DFT results

[DFT-r2SCAN] Pd₆ZrMg (space group P4/mmm, no. 123): reflectivity at 450 nm = 59 %, reflectivity at 550 nm = 62 %, reflectivity at 633 nm = 58 %, reflectivity at 650 nm = 57 %
[DFT-r2SCAN] L21 GaPd₂Sc: reflectivity at 450 nm = 34 %, reflectivity at 550 nm = 33 %, reflectivity at 633 nm = 58 %, reflectivity at 650 nm = 62 %
[DFT-r2SCAN] NiEr₃Si₃ (space group C2/m, no. 12): reflectivity at 450 nm = 42 %, reflectivity at 550 nm = 44 %, reflectivity at 633 nm = 42 %, reflectivity at 650 nm = 43 %
[DFT-r2SCAN] Zn₈La₂Ca (space group Immm, no. 71): reflectivity at 450 nm = 57 %, reflectivity at 550 nm = 61 %, reflectivity at 633 nm = 62 %, reflectivity at 650 nm = 63 %
[DFT-r2SCAN] TiZrSbAs (space group P6₃mc, no. 186): reflectivity at 450 nm = 47 %, reflectivity at 550 nm = 48 %, reflectivity at 633 nm = 48 %, reflectivity at 650 nm = 48 %
[DFT-r2SCAN] Ga₅Sr (space group I4/mmm, no. 139): reflectivity at 450 nm = 58 %, reflectivity at 550 nm = 60 %, reflectivity at 633 nm = 60 %, reflectivity at 650 nm = 60 %
[DFT-r2SCAN] Heusler InAu₂Tb: reflectivity at 450 nm = 50 %, reflectivity at 550 nm = 75 %, reflectivity at 633 nm = 80 %, reflectivity at 650 nm = 81 %
[DFT-r2SCAN] SnGa₂Au₆ (space group C2/m, no. 12): reflectivity at 450 nm = 67 %, reflectivity at 550 nm = 74 %, reflectivity at 633 nm = 75 %, reflectivity at 650 nm = 76 %
[DFT-r2SCAN] Mo₅WTa₆ (space group Immm, no. 71): reflectivity at 450 nm = 49 %, reflectivity at 550 nm = 49 %, reflectivity at 633 nm = 54 %, reflectivity at 650 nm = 55 %
[r2SCAN+rVV10] Rh₃PdTe₈ (space group C2/m, no. 12): reflectivity at 450 nm = 58 %, reflectivity at 550 nm = 58 %, reflectivity at 633 nm = 59 %, reflectivity at 650 nm = 59 %
[DFT-r2SCAN] AuZr4N3 (space group P63/mmc): reflectivity at 450 nm = 54 %, reflectivity at 550 nm = 59 %, reflectivity at 633 nm = 64 %, reflectivity at 650 nm = 66 %
[DFT-r2SCAN] Ir₆Nb₇ (space group R-3m, no. 166): reflectivity at 450 nm = 58 %, reflectivity at 550 nm = 59 %, reflectivity at 633 nm = 63 %, reflectivity at 650 nm = 62 %
[DFT-r2SCAN] Sn₆V₆Tm (space group P6/mmm, no. 191): reflectivity at 450 nm = 42 %, reflectivity at 550 nm = 45 %, reflectivity at 633 nm = 47 %, reflectivity at 650 nm = 48 %
[DFT-r2SCAN] AlAu₂AgSr (space group I-4m2, no. 119): reflectivity at 450 nm = 69 %, reflectivity at 550 nm = 74 %, reflectivity at 633 nm = 74 %, reflectivity at 650 nm = 74 %
[DFT-r2SCAN] Pt₆MgLa₂B (space group R-3m, no. 166): reflectivity at 450 nm = 50 %, reflectivity at 550 nm = 53 %, reflectivity at 633 nm = 50 %, reflectivity at 650 nm = 50 %
[DFT-r2SCAN] Sc₃SbPO (space group P2₁/m, no. 11): reflectivity at 450 nm = 38 %, reflectivity at 550 nm = 37 %, reflectivity at 633 nm = 33 %, reflectivity at 650 nm = 33 %